crystal  symmetry  method  hole eff. mass (ab plane) [mₑ]  hole effective mass along c [mₑ]
Fr3Bi2Cl9  P-3m1  r2SCAN+rVV10  2.9  0.70